a shorted capacitor of polar (Pca21) Hf0.5Zr0.5O2 (111) between Ru(0001) electrodes (6 cation planes thick, ordered alloy, hcp Ru strained to fit the film, abrupt single-domain model, polarization counted from cubic fluorite, polarized from bottom to top, with one added H atom just under cation plane 6 from the bottom (by its place in the cubic fluorite), one per 45 Å², neutral cell) was studied in r²SCAN+rVV10 (remark: not checked against measurements), where its formation energy of the added H (relative to H2 at 0 K, uncorrected) equals 0.53 eV, its Bader electron transfer ΔN (defect → bottom-electrode atoms) equals 0.04, its excess Bader electron count due to the defect, summed over the top electrode's own atoms equals 0.28 and its Bader charge of the added H equals 0.60 e.